Computed values

the reaction Rh(C2H4)2(acac)* → Rh(C2H4)(acac)* + C2H4* on Rh(111) precovered with 7.6 CO per nm², 1.57 nm² cell, acac: acetylacetonate | harmonic transition-state theory on optB88-vdW//rev-vdW-DF2 (remark: the same calculation in rev-vdW-DF2 missed its lab check on clean surfaces' barriers; the barrier may be far too high, as the path may not begin at the reactant's lowest pose; a lower path may have been missed; any barrier to entering the layer is left out; no saddle was found on the path; may be too fast, as any rise to the separated fragments isn't counted) | log10 of the reaction probability per collision from the gas (300 °C, if the layer doesn't block it) 0.0
CH3CH(CH3)OH(a) → CH3CH(CH2)OH(a) + H(a) on Ir(111) precovered with 1.9 hexafluoroacetylacetonato ligands/nm², 1.61 nm² cell, hfac: hexafluoroacetylacetonate | harmonic transition-state theory on RPBE//rev-vdW-DF2 (remark: any barrier to entering the layer is left out; may be too fast, as any rise to the separated fragments isn't counted) | log10 of the reaction probability per collision from the gas (300 °C, if the layer doesn't block it) -18.0